Calculated properties

crystal & symmetry & theory & E_f [eV/atom] \\
\hline
Sn2Se5 & C2/m & r2SCAN meta-GGA & -0.1 \\